Computed values

Crystal  Space group  System  Functional  Result
TiSnS$_2$Se$_2$  C2/m  nanosheet, 1 layer  PBE+D3(BJ)  formation energy -0.69 eV per atom
CoNiSi$_4$  C2/m  (100) surface, 12.4 Å film  optB88-vdW  work function 4.98 eV